Relaxed structures from a DFT study of these cases:
- an O vacancy with added 2 H near the interface of SiO2 on the polar faces of 4H-SiC
- an O vacancy near the interface of SiO2 on the polar faces of 4H-SiC

They can include metastable forms and reference structures, such as a clean host or a free molecule. Learned potentials proposed many of the starting structures, and made any amorphous part.

A periodic cell (C91H10O62Si120), relaxed in HSE06:
283
Lattice="11.0972 0 0 -0.4268 11.089 0 -0.8096 0.6209 25.9901" pbc="T T T"
C 4.059 4.637 0.515
C 3.165 7.626 0.637
C 7.964 1.05 0.743
C 4.935 1.636 0.657
C 0.968 5.302 0.734
C 6.153 6.865 0.713
C 8.27 9.036 0.708
C 10.85 0.116 0.777
C 1.887 2.383 0.772
C 10.014 3.054 0.803
C 7.031 3.892 0.79
C 9.182 6.07 0.816
C 0.18 8.291 0.816
C 5.305 9.819 0.789
C 2.317 10.563 0.772
Si 3.627 2.899 1.243
Si 2.75 5.853 1.181
Si 5.735 5.131 1.304
Si 4.873 8.088 1.34
Si 7.033 10.329 1.282
Si 1.459 0.663 1.392
Si 6.596 2.177 1.362
Si 0.606 3.581 1.397
Si 8.736 4.321 1.401
Si -0.228 6.586 1.447
Si 7.852 7.325 1.356
Si 1.893 8.82 1.354
Si 9.979 9.502 1.385
Si 4.034 11.045 1.37
Si 9.633 1.367 1.509
C 2.749 5.842 3.132
C 6.593 2.151 3.245
C 3.62 2.898 3.17
C 5.726 5.111 3.203
C 7.874 7.32 3.239
C 4.875 8.072 3.223
C 1.904 8.805 3.24
C 7.032 10.313 3.199
C 4.034 11.036 3.248
C 1.467 0.667 3.27
C 9.601 1.387 3.342
C 0.618 3.608 3.273
C 8.734 4.357 3.272
C -0.223 6.571 3.298
C 9.997 9.521 3.266
Si 5.308 3.386 3.849
Si 2.341 4.125 3.827
Si 4.446 6.341 3.828
Si 6.59 8.571 3.839
Si 6.169 0.428 3.867
Si 3.184 1.178 3.862
Si 0.21 1.894 3.928
Si 8.297 2.632 3.896
Si 10.444 4.843 3.898
Si 7.436 5.595 3.859
Si 1.496 7.071 3.857
Si 9.579 7.804 3.893
Si 3.605 9.307 3.87
Si 0.617 10.025 3.886
Si 8.724 10.749 3.905
C 5.311 3.378 5.747
C 2.343 4.122 5.737
C 7.44 5.594 5.749
C 4.452 6.341 5.731
C 6.588 8.563 5.738
C 6.168 0.414 5.758
C 3.183 1.17 5.763
C 0.2 1.894 5.8
C 8.295 2.629 5.775
C 10.441 4.846 5.774
C 1.492 7.07 5.751
C 9.583 7.804 5.773
C 3.605 9.302 5.763
C 0.62 10.026 5.779
C 8.721 10.751 5.783
Si 1.481 0.665 6.406
Si 9.577 1.392 6.388
Si 6.583 2.134 6.38
Si 3.612 2.89 6.39
Si 0.639 3.626 6.383
Si 8.725 4.358 6.375
Si 5.727 5.109 6.362
Si 2.761 5.841 6.385
Si -0.218 6.575 6.373
Si 7.862 7.325 6.364
Si 4.883 8.064 6.373
Si 1.906 8.795 6.392
Si 10.008 9.528 6.401
Si 7.012 10.274 6.399
Si 4.035 11.023 6.393
C 5.724 5.109 8.243
C -0.214 6.578 8.247
C 7.86 7.33 8.238
C 1.478 0.666 8.294
C 9.575 1.387 8.258
C 6.578 2.122 8.261
C 3.613 2.881 8.287
C 0.644 3.625 8.259
C 8.729 4.354 8.251
C 2.757 5.838 8.281
C 4.885 8.061 8.267
C 1.906 8.793 8.282
C 10.009 9.532 8.283
C 7.011 10.276 8.289
C 4.033 11.017 8.289
Si 10.039 3.102 8.848
Si 6.989 3.854 8.836
Si 9.16 6.112 8.825
Si 7.872 0.914 8.916
Si 4.88 1.646 8.943
Si 1.908 2.398 8.925
Si 4.032 4.605 8.918
Si 1.051 5.343 8.913
Si 6.162 6.828 8.889
Si 3.187 7.561 8.918
Si 0.195 8.297 8.901
Si 8.294 9.043 8.904
Si 5.306 9.78 8.925
Si 2.331 10.519 8.918
Si -0.666 11.262 8.907
C 10.05 3.089 10.707
C 6.979 3.841 10.685
C 9.159 6.116 10.672
C 7.875 0.917 10.823
C 1.906 2.405 10.827
C 4.036 4.604 10.822
C 1.05 5.338 10.821
C 6.164 6.824 10.783
C 3.191 7.56 10.822
C 0.19 8.289 10.788
C 8.292 9.041 10.798
C 5.305 9.777 10.83
C 2.327 10.518 10.807
C -0.671 11.269 10.796
C 4.877 1.641 10.871
Si 8.729 4.349 11.089
Si 1.469 0.67 11.403
Si 9.584 1.421 11.449
Si 5.769 5.087 11.388
Si -0.262 6.556 11.398
Si 7.879 7.294 11.388
Si 1.892 8.79 11.415
Si 10.011 9.536 11.394
Si 7.016 10.276 11.441
Si 6.603 2.156 11.45
Si 3.6 2.896 11.496
Si 0.601 3.616 11.455
Si 2.763 5.837 11.458
Si 4.899 8.05 11.464
Si 4.02 10.989 11.492
C 8.735 4.331 12.812
C 1.471 0.672 13.258
C 5.816 5.073 13.266
C -0.293 6.524 13.298
C 7.897 7.262 13.283
C 1.868 8.782 13.285
C 10.014 9.551 13.262
C 7.015 10.275 13.328
C 9.578 1.446 13.419
C 6.618 2.167 13.379
C 3.583 2.915 13.449
C 0.561 3.619 13.406
C 2.782 5.849 13.365
C 4.919 8.039 13.402
C 4.014 10.964 13.431
Si 10.189 4.784 13.842
Si 7.635 5.428 13.79
Si 8.351 2.873 13.867
Si 4.557 6.283 13.935
Si 1.413 7.058 13.897
Si 9.59 7.809 13.851
Si 0.617 10.039 13.876
Si 8.727 10.77 13.922
Si 6.173 0.424 13.984
Si 3.151 1.149 13.95
Si 0.216 1.866 13.983
Si 5.349 3.406 13.955
Si 2.246 4.181 14.039
Si 6.66 8.52 13.956
Si 3.543 9.175 14.031
C 8.717 4.397 15.129
H 1.243 7.122 15.343
O 9.521 7.948 15.48
O 0.693 10.211 15.518
O 8.74 10.517 15.549
O 6.145 0.489 15.615
O 2.927 1.08 15.583
O 0.404 1.643 15.643
O 5.518 3.616 15.58
O 4.805 6.136 15.564
O 6.977 8.572 15.587
O 3.3 8.8 15.627
O 2.005 4.436 15.66
Si 8.472 9.017 16.124
Si 1.516 0.547 16.212
H 8.703 4.44 16.214
Si 5.193 4.882 16.531
H 3.751 10.628 16.945
H 10.347 1.72 17.028
Si 5.004 11.349 17.045
Si 2.399 5.076 17.103
O 2.4 6.688 17.102
Si 3.035 8.179 17.12
H 7.529 2.119 17.371
O 3.889 4.543 17.419
O 5.056 1.68 17.73
O 6.287 5.208 17.67
O 8.72 8.975 17.692
O 4.478 8.114 17.837
O 1.23 11.477 17.808
O 9.952 1.5 17.88
O 5.971 10.355 17.916
O 2.018 9.043 18.044
Si 8.609 2.242 18.348
O 1.514 4.515 18.332
O 8.875 3.846 18.53
O 9.01 6.535 18.729
Si 5.531 8.986 18.687
Si 8.384 8.014 18.939
Si 1.465 10.29 18.921
O 6.769 8.016 19.034
Si 4.614 2.25 19.178
O 3.038 2.592 19.333
Si 5.926 5.049 19.284
Si 8.778 5.127 19.505
O 5.487 3.525 19.57
O 8.159 1.528 19.739
Si 1.907 3.684 19.679
H 4.899 5.986 19.728
O 0.057 10.023 19.653
O 7.291 5.247 20.129
O 4.839 9.447 20.061
O 2.519 10.621 20.127
O 5.003 1.078 20.204
O 0.55 2.987 20.226
O 8.997 8.655 20.271
O 9.856 4.911 20.681
Si 4.06 10.718 20.662
Si 10.071 9.724 20.814
O 2.436 4.671 20.881
Si 8.656 1.212 21.239
Si -0.495 3.614 21.309
O 9.247 11.034 21.285
O 9.515 2.507 21.723
O 1.052 6.709 21.771
O -0.265 9.026 22.065
O 7.336 0.961 22.171
Si 1.661 5.261 22.184
O 4.502 10.707 22.22
O 0.437 4.217 22.513
Si 0.185 7.651 22.761
Si 5.625 11.548 23.049
O 9.969 6.802 23.226
O 2.544 5.524 23.515
O 5.231 1.586 23.839
O 1.135 7.942 24.046
O 8.836 4.466 24.13
O 4.106 3.706 24.24
O 9.758 2.036 24.335
O 5.081 5.997 24.331
O 3.929 8.182 24.287
O 6.669 8.258 24.303
O 6.176 10.667 24.275
O 2.631 1.584 24.383
O 2.386 10.123 24.355
O 8.715 10.381 24.357
O 0.002 11.255 24.352
Si 9.592 5.884 24.492
Si 3.681 5.183 24.619
Si 4.082 2.209 24.76
Si 5.315 7.52 24.838
Si 2.435 8.567 24.777
Si 7.311 9.686 24.842
Si 1.501 11.327 24.921
Si 9.633 11.634 24.904
Si 8.8 3.126 25.069
O -0.098 5.677 25.312
O 7.45 2.147 25.358
O 8.551 6.766 25.374
H 0.995 3.012 25.669
H 6.252 4.501 25.686
H -0.648 8.866 25.712
H 4.467 10.451 25.687

A periodic cell (C91H10O62Si120, net moment 2 μB), relaxed in HSE06:
283
Lattice="11.0972 0 0 -0.4268 11.089 0 -0.8096 0.6209 25.9901" pbc="T T T"
C 4.066 4.64 0.501
C 4.964 1.637 0.629
C 3.167 7.628 0.624
C 7.977 1.057 0.742
C 0.972 5.309 0.725
C 6.158 6.868 0.7
C 8.272 9.054 0.672
C 10.864 0.128 0.758
C 1.901 2.388 0.763
C 10.025 3.059 0.792
C 7.042 3.898 0.787
C 9.187 6.08 0.806
C 0.187 8.297 0.81
C 5.323 9.82 0.769
C 2.332 10.571 0.76
Si 3.646 2.899 1.223
Si 2.756 5.854 1.174
Si 5.742 5.134 1.294
Si 7.857 7.337 1.337
Si 4.88 8.089 1.327
Si 1.901 8.825 1.344
Si 7.045 10.336 1.278
Si 1.471 0.668 1.382
Si 6.611 2.183 1.361
Si 0.616 3.584 1.389
Si 8.747 4.328 1.397
Si -0.222 6.592 1.443
Si 9.984 9.512 1.364
Si 4.053 11.05 1.352
Si 9.647 1.374 1.502
C 2.757 5.838 3.131
C 6.604 2.151 3.247
C 3.632 2.894 3.161
C 5.735 5.109 3.199
C 7.881 7.32 3.229
C 4.885 8.069 3.216
C 1.912 8.802 3.233
C 7.041 10.311 3.199
C 4.048 11.033 3.236
C 1.475 0.666 3.262
C 9.61 1.388 3.339
C 0.625 3.607 3.269
C 8.743 4.355 3.272
C -0.219 6.568 3.297
C 10.001 9.521 3.254
Si 5.318 3.383 3.849
Si 2.347 4.117 3.825
Si 4.456 6.334 3.827
Si 6.6 8.566 3.839
Si 6.18 0.428 3.868
Si 3.194 1.173 3.852
Si 0.217 1.892 3.927
Si 8.307 2.631 3.902
Si 10.45 4.839 3.903
Si 7.445 5.593 3.859
Si 1.5 7.066 3.855
Si 9.585 7.802 3.889
Si 3.614 9.303 3.861
Si 0.623 10.022 3.875
Si 8.734 10.751 3.905
C 2.342 4.107 5.742
C 4.463 6.324 5.737
C 6.602 8.55 5.745
C 6.178 0.411 5.764
C 3.19 1.158 5.755
C 0.204 1.885 5.804
C 8.303 2.623 5.788
C 5.32 3.368 5.753
C 10.443 4.834 5.786
C 7.45 5.582 5.758
C 1.492 7.056 5.754
C 9.588 7.795 5.776
C 3.615 9.29 5.755
C 0.626 10.016 5.768
C 8.731 10.751 5.789
Si 1.486 0.652 6.398
Si 9.585 1.392 6.41
Si 6.593 2.132 6.4
Si 3.618 2.875 6.386
Si 0.635 3.611 6.402
Si 8.731 4.347 6.4
Si 5.742 5.09 6.38
Si 2.766 5.826 6.381
Si -0.222 6.561 6.389
Si 7.877 7.307 6.382
Si 4.892 8.051 6.368
Si 1.913 8.782 6.38
Si 10.016 9.521 6.397
Si 7.022 10.267 6.399
Si 4.043 11.012 6.386
C 1.482 0.647 8.284
C 9.581 1.388 8.294
C 6.592 2.119 8.296
C 3.617 2.86 8.281
C 0.629 3.602 8.292
C 8.732 4.333 8.286
C 5.745 5.077 8.277
C 2.762 5.817 8.274
C -0.227 6.552 8.278
C 7.878 7.297 8.27
C 4.892 8.04 8.26
C 1.91 8.772 8.267
C 10.015 9.519 8.277
C 7.021 10.261 8.288
C 4.041 11.001 8.281
Si 7.878 0.895 8.936
Si 4.89 1.629 8.944
Si 1.913 2.374 8.918
Si 10.017 3.107 8.933
Si 7.028 3.838 8.921
Si 4.035 4.582 8.911
Si 1.058 5.323 8.918
Si 9.155 6.053 8.906
Si 6.167 6.809 8.895
Si 3.192 7.54 8.905
Si 0.199 8.279 8.891
Si 8.303 9.024 8.9
Si 5.314 9.76 8.913
Si 2.335 10.498 8.899
Si -0.661 11.247 8.91
C 7.882 0.889 10.843
C 1.914 2.371 10.811
C 10.019 3.095 10.841
C 7.027 3.821 10.817
C 4.033 4.574 10.805
C 1.057 5.312 10.819
C 9.146 6.03 10.799
C 6.163 6.803 10.782
C 3.194 7.534 10.807
C 0.194 8.266 10.768
C 8.301 9.018 10.784
C 5.312 9.751 10.812
C 2.329 10.488 10.78
C -0.667 11.245 10.798
C 4.888 1.616 10.87
Si 1.478 0.638 11.385
Si 5.751 5.07 11.387
Si 2.766 5.812 11.444
Si -0.245 6.537 11.395
Si 7.874 7.282 11.388
Si 1.898 8.764 11.394
Si 10.019 9.506 11.38
Si 7.019 10.245 11.434
Si 9.588 1.38 11.491
Si 6.608 2.11 11.503
Si 3.606 2.865 11.48
Si 0.63 3.588 11.462
Si 8.725 4.303 11.48
Si 4.899 8.03 11.451
Si 4.019 10.957 11.458
C 1.487 0.63 13.235
C 5.75 5.061 13.234
C 10.027 9.496 13.245
C 2.773 5.824 13.349
C -0.259 6.528 13.263
C 7.883 7.286 13.251
C 1.879 8.757 13.262
C 7.014 10.247 13.319
C 9.603 1.366 13.437
C 6.604 2.091 13.432
C 3.602 2.873 13.427
C 0.633 3.569 13.373
C 8.716 4.264 13.407
C 4.911 8.022 13.385
C 3.999 10.916 13.37
Si 9.591 7.769 13.841
Si 3.17 1.104 13.915
Si 5.345 3.38 13.942
Si 10.427 4.817 13.944
Si 7.449 5.565 13.883
Si 4.519 6.276 13.917
Si 1.427 7.049 13.879
Si 6.646 8.513 13.946
Si 0.626 10 13.853
Si 8.748 10.699 13.9
Si 6.123 0.347 13.965
Si 0.249 1.823 13.963
Si 2.294 4.139 14.025
Si 3.54 9.156 14.01
Si 8.316 2.556 14.213
H 1.242 7.109 15.322
O 4.757 6.163 15.546
O 9.507 7.888 15.473
O 0.7 10.166 15.495
O 8.762 10.451 15.524
O 2.997 0.988 15.551
O 0.506 1.619 15.609
O 5.469 3.651 15.559
O 2.074 4.377 15.647
O 6.965 8.542 15.575
O 3.303 8.814 15.616
O 5.55 11.356 15.584
H 8.035 1.141 16.084
Si 8.463 8.965 16.11
Si 1.576 0.487 16.18
C 8.12 2.228 16.165
H 7.094 2.573 16.299
Si 5.192 4.929 16.513
H -0.278 1.925 17.064
Si 2.413 5.053 17.088
O 2.376 6.664 17.054
Si 3.029 8.146 17.093
Si 4.945 11.286 17.071
H 3.659 10.623 17.171
O 3.915 4.579 17.437
O 5.148 1.701 17.644
O 6.308 5.226 17.632
O 8.687 9.017 17.679
O 4.471 8.055 17.808
O 1.282 11.433 17.775
O 10.381 1.787 17.914
Si 8.903 2.406 17.919
O 5.949 10.308 17.915
O 2.015 8.99 18.034
O 8.907 4.002 18.216
O 1.531 4.485 18.313
O 9.054 6.604 18.629
Si 5.508 8.931 18.673
Si 8.37 8.032 18.912
Si 1.466 10.247 18.895
O 6.759 7.979 19.015
Si 4.68 2.242 19.106
O 8.255 1.665 19.302
O 3.117 2.616 19.296
Si 6.006 5.02 19.253
Si 8.862 5.158 19.324
O 5.58 3.488 19.531
O 0.043 9.976 19.587
Si 1.961 3.674 19.664
H 4.99 5.936 19.761
O 7.408 5.21 20.035
O 4.795 9.376 20.042
O 5.017 1.001 20.061
O 2.492 10.588 20.119
O 0.651 2.919 20.235
O 8.963 8.646 20.262
O 9.989 4.901 20.442
Si 4.046 10.684 20.607
Si 10.032 9.75 20.741
Si 8.609 1.299 20.872
O 2.437 4.699 20.861
O 9.182 11.099 21.024
Si -0.472 3.61 21.186
O 9.45 2.555 21.497
O 7.283 1.031 21.839
O 1.038 6.747 21.759
O -0.322 9.077 22.032
Si 1.63 5.282 22.153
O 4.504 10.746 22.155
O 0.383 4.246 22.438
Si 0.157 7.7 22.73
Si 5.679 11.616 22.883
O 9.957 6.828 23.21
O 2.512 5.507 23.501
O 5.294 1.629 23.743
O 1.11 7.989 24.017
O 8.838 4.481 24.123
O 6.31 10.745 24.082
O 4.133 3.721 24.221
O 9.738 2.042 24.289
O 5.072 6.013 24.308
O 3.914 8.184 24.272
O 6.642 8.302 24.289
O 2.401 10.133 24.347
O 0.034 11.316 24.33
O 2.694 1.583 24.356
O 8.782 10.359 24.352
Si 9.591 5.903 24.478
Si 3.674 5.189 24.593
Si 4.148 2.213 24.71
Si 5.306 7.534 24.822
Si 2.422 8.576 24.76
Si 7.33 9.724 24.785
Si 1.531 11.349 24.906
Si 9.654 11.652 24.877
Si 8.803 3.134 25.053
O -0.099 5.7 25.301
O 7.452 2.159 25.358
O 8.543 6.777 25.363
H 1.005 3.016 25.659
H 6.261 4.504 25.683
H -0.641 8.866 25.706
H 4.49 10.453 25.663
